Calculated properties

| formula | space group | case | theory | slab thickness between the outermost non-H nuclei [Å] | shortest distance between non-H atoms [Å] |
|---|---|---|---|---|---|
| ordered Si$_{0.5}$Ge$_{0.5}$(11$\bar{2}$0) surface | R3m, No. 160 | 9.9 Å film, hydrogen-capped | PBE | 7.939 | 2.363 |
| lonsdaleite elemental silicon(11$\bar{2}$0) surface | - | 3.8 Å film, hydrogen-capped | PBEsol | 1.890 | 2.341 |
| ordered Si$_{0.5}$Sn$_{0.5}$(0 1 0) surface | Imm2, No. 44 | 3.7 Å film, hydrogen-capped | r²SCAN | 1.065 | 2.589 |
| diamond-cubic germanium(0 0 1) surface | Fd$\bar{3}$m, No. 227 | 9.9 Å film, hydrogen-capped | PBEsol | 8.430 | 2.442 |
| SnGe | R-3m | (0001) surface, 7.1 Å film, hydrogen-capped | PBEsol | 4.126 | 2.447 |
| ordered Sn$_{0.25}$Si$_{0.25}$Ge$_{0.5}$(11$\bar{2}$0) surface | P3m1, No. 156 | 6.1 Å film, hydrogen-capped | LDA | 4.169 | 2.389 |
| lonsdaleite (carbon) | - | (0001) face, 12.5 Å film, hydrogen-capped | r²SCAN | 10.90 | 1.527 |
| 3C-SiC | F-43m | (110) surface, 15.4 Å film, hydrogen-capped | PBE | 13.90 | 1.875 |
| elemental tin (Sn) | P6$_{3}$/mmc, No. 194 | (0001) face, 3.8 Å film, hydrogen-capped | PBEsol | 0.836 | 2.794 |
| ordered Ge$_{0.75}$Si$_{0.25}$(11$\bar{2}$0) surface | R3m, No. 160 | 7.9 Å film, hydrogen-capped | LDA | 5.914 | 2.372 |
| Sn$_{2}$SiGe$_{3}$(0 1 0) surface | Cm, No. 8 | 4.2 Å film, hydrogen-capped | PBEsol | 2.498 | 2.391 |
| SnGe$_{2}$(11$\bar{2}$0) surface | P3m1, No. 156 | 8.6 Å film, hydrogen-capped | PBE | 6.542 | 2.474 |
| SnSi2Ge3 | I-4m2 | (100) surface, 6.1 Å film, hydrogen-capped | PBEsol | 4.140 | 2.384 |
| SnSi$_{2}$(1 1 0) surface | Imma, No. 74 | 5.8 Å film, hydrogen-capped | PBE | 5.241 | 2.352 |
| GeSi5 | P3m1 | (11-20) surface, 3.9 Å film, hydrogen-capped | PBEsol | 1.941 | 2.337 |